GGA-PBEsol gives CaCdO7V2 (C2, no. 5) (remark: doubtful) a hole effective mass (harmonic mean over directions) of 3.080 m_e.